Computed values

Crystal; Symmetry; Method; Result
Y2NpPuO8; P-1; r²SCAN+U; "⟨q_Bader⟩(Y) 2.27 e; ⟨q_Bader⟩(Np) 2.74 e; ⟨q_Bader⟩(Pu) 2.63 e; ⟨q_Bader⟩(O) -1.24 e"
Sc2FePdC; P4/mmm; DFT (r2SCAN); "⟨q_Bader⟩(Sc) 1.65 e; ⟨q_Bader⟩(Fe) 0.15 e; ⟨q_Bader⟩(Pd) -1.58 e; ⟨q_Bader⟩(C) -1.88 e"
La3GeN; P4/mbm; r²SCAN+rVV10; "⟨q_Bader⟩(La) 1.27 e; ⟨q_Bader⟩(Ge) -1.99 e; ⟨q_Bader⟩(N) -1.83 e"
PdPtCl6; C2/m; r²SCAN+rVV10; "⟨q_Bader⟩(Pd) 0.78 e; ⟨q_Bader⟩(Pt) 1.04 e; ⟨q_Bader⟩(Cl) -0.30 e"